First-principles data

Mn6InGa3Al2 [Cm]; DFT-LDA; calculated bandgap 0.00 eV
TiRhCoGa [F-43m]; HSE06 hybrid DFT (remark: not the ground state); ΔHf -0.89 eV per atom
BaPdO3 [No. 186]; AM05; calculated lowest direct band-gap energy E_dir 1.671 eV
BaSrScSbO6 [No. 146]; HSE06 hybrid DFT; density 6.009 g/cm³; mean nearest-neighbor separation 2.145 Å; cell length a 5.758 Å; c lattice constant 14.08 Å; mean bond length between the Sb site and its 6 nearest neighbours 1.983 Å
Au2CdSnS4 [No. 31], same cell size and shape as Au2CdGeS4; HSE06 hybrid DFT; calculated lowest direct band-gap energy E_dir 1.747 eV
Y3CoAl3Si2 [No. 189]; rVV10 (remark: without LO-TO splitting); highest phonon wavenumber at q = 0 (without LO–TO splitting) 329 1/cm
V2SSe3 [No. 25], same cell size and shape as Mo2SSe3; rev-vdW-DF2; N(E) within ~0.4 eV of EF 0.450 states/eV per atom; near-EF spin polarization -17.28 %; maximum local spin moment 0.930 Bohr magnetons
TiHgS2 [R-3m], on the lattice of ZrHgS2; HSE06 hybrid DFT; calculated lowest direct band-gap energy E_dir 0.577 eV
BaSbTe2F [C2/m]; optB88-vdW; cell volume per atom 32.6 Å³/atom
Fe2PtCo2NiGa2 [P-4m2]; SevenNet-l3i5 (machine-learned potential); cell volume per atom 12.5 Å³/atom
Cs2KCoC6N6 [No. 225]; DFT-LDA (remark: doubtful); directionally averaged hole effective mass (harmonic mean) 7.227 m₀
Sn4Zn4Te3Se5 [No. 8]; r²SCAN+rVV10; density 5.536 g/cm³; mean nearest-neighbor separation 2.698 Å; cell length a 25.23 Å; cell length b 6.081 Å; c lattice constant 6.101 Å; conventional-cell β 104.0 °
PbHfSiO5 [No. 15], same cell size and shape as CaHfSiO5; DFT (PBEsol); calculated bandgap 3.29 eV
Ge3SeS5 [R3]; PET-OMAD-S (machine-learned potential) (remark: doubtful: it includes the strain energy of another functional's geometry); ΔHf -0.27 eV per atom
TlInZn2Bi2 [No. 8]; DFT (PBEsol); cell volume per atom 25.3 Å³/atom
MgSb4O8 [No. 2], same cell size and shape as MgBi4O8; HSE06 hybrid DFT; mean nearest-neighbor separation 2.048 Å; mean bond length between the Sb site and its 6 nearest neighbours 2.325 Å